Calculated properties

At the DD-PBE0 level, interstitial H in non-crystalline Ga-Zn oxide of metal ratio Ga:Zn = 2:1 (168-atom sample no. 4) (remark: a learned potential made the glass; the activation energy is too high, to judge by measurements) shows a macroscopic migration barrier, highest saddle on the easiest long-range path minus deepest-site energy, q = +1 of 1.47 eV. According to PBE0-D3(BJ)//ωB97X-D3(BJ), the gas-phase dissociative electron attachment e⁻ + SnCl(OMe) → Sn(OMe)⁻ + Cl (remark: not checked against measurements) has a thermochemical threshold at 0 K of 3.17 eV.